According to r²SCAN, a two-dimensional crystal of CdCl₂ has a VBM depth below vacuum of 8.37 eV. At the GGA-PBE level, a sheet of MoS2 shows a VBM depth below vacuum of 5.95 eV. At the RPBE level, a two-dimensional crystal of In₂Zn₂O₅ (at the lattice parameters of Cd₂In₂O₅) shows a VBM depth below vacuum of 7.45 eV. According to r²SCAN, a two-dimensional crystal of Sc₂Se₂Te (remark: doubtful) has a VBM depth below vacuum of 5.80 eV. At the GGA-PBEsol level, a two-dimensional crystal of GeSc₂Te₄ (+1.6% uniaxial strain along the shortest lattice vector) shows a VBM depth below vacuum of 5.32 eV. At the PBE+D3 level, a two-dimensional crystal of GeS shows a VBM depth below vacuum of 5.12 eV. At the DFT-LDA level, a sheet of Sb2SeTe2 (remark: doubtful) shows a VBM depth below vacuum of 5.61 eV. According to r2SCAN+rVV10, a two-dimensional crystal of BAs has a VBM depth below vacuum of 5.10 eV. According to DFT-LDA, a two-dimensional crystal of ZnGeBr₆ (at the lattice parameters of CdGeBr₆) has a VBM depth below vacuum of 7.14 eV. At the GGA-PBEsol level, a two-dimensional crystal of WSSe (in-plane strain: -2%, biaxial) (remark: doubtful) shows a VBM depth below vacuum of 4.97 eV. According to GGA-PBEsol, a two-dimensional crystal of GeSSe (at the lattice parameters of SnSSe) (remark: doubtful) has a VBM depth below vacuum of 6.29 eV. At the GGA-PBEsol level, a two-dimensional crystal of ordered AlTe₀.₅Se₀.₅ (in-plane strain: +1%, biaxial) shows a VBM depth below vacuum of 5.54 eV. At the HSE level, a two-dimensional crystal of ZrSeTe (remark: doubtful) shows a VBM depth below vacuum of 6.09 eV. At the PBEsol+D3(BJ) level, a sheet of SnPbBi4Te8 (remark: doubtful) shows a VBM depth below vacuum of 5.27 eV. At the r²SCAN level, a two-dimensional crystal of Mg₂SiSe₆S (in-plane strain: +0.75%, biaxial) (remark: doubtful: the cells may differ in a second way, such as a distortion that only some of them made, so their differences needn't come from the stated change) shows a VBM depth below vacuum of 6.29 eV. At the r²SCAN level, a sheet of MoTe2 (+2.4% biaxial strain in its plane) shows a VBM depth below vacuum of 5.20 eV. According to r²SCAN, a two-dimensional crystal of W₂MoS₃Se₃ (remark: doubtful) has a VBM depth below vacuum of 6.06 eV. At the PW91 level, a two-dimensional crystal of GaIn₂Sb₃S₉ (remark: doubtful) shows a VBM depth below vacuum of 5.81 eV. At the GGA-PBEsol level, a two-dimensional crystal of ordered W₀.₅Mo₀.₅Te₂ (in-plane strain: -2%, biaxial) shows a VBM depth below vacuum of 4.77 eV. At the GGA-PBEsol level, a two-dimensional crystal of SnSb₂Te₄ (in-plane strain: -1.5%, biaxial) shows a VBM depth below vacuum of 4.65 eV. At the r²SCAN level, a sheet of MnBr2 (+0.5% biaxial strain in its plane) shows a VBM depth below vacuum of 6.57 eV. According to GGA-PBE, a two-dimensional crystal of ordered BiBr₁.₅I₁.₅ (remark: doubtful) has a VBM depth below vacuum of 6.76 eV. According to PBE+rVV10L, a two-dimensional crystal of MoW₂S₆ (+1.2% uniaxial strain along the shortest lattice vector) has a VBM depth below vacuum of 5.80 eV. According to HSEsol, a two-dimensional crystal of ordered TiSe₀.₂₅S₁.₇₅ has a VBM depth below vacuum of 5.84 eV.